First-principles data

| Compound | Case | Method | Remark | Isotropic ¹⁷O hyperfine coupling [MHz] | Principal ¹⁷O hyperfine value (smallest in size) [MHz] | Principal ¹⁷O hyperfine value (middle in size) [MHz] | Principal ¹⁷O hyperfine value (largest in size) [MHz] |
|---|---|---|---|---|---|---|---|
| a-InGaZnO$_{4}$ cooled at a rate of 270 × 10¹² K/s | O atom (neighbours Zn at 1.93 Å (which has 4 O), In at 2.09 Å (4 O), In at 2.13 Å (5 O); 2.8 Å from the defect) at an O vacancy (charge +1; the missing O was bonded to 2 In and 1 Ga; nearest metals Ga at 2.0 Å, In at 2.3 Å, In at 2.6 Å, Zn at 2.8 Å and In at 3.1 Å) | LAK on r2SCAN geometries | not checked against measurements; a learned potential made the glass; this form is never the stable one in HSE06 | -49.0 | -41.4 | -41.7 | -64.1 |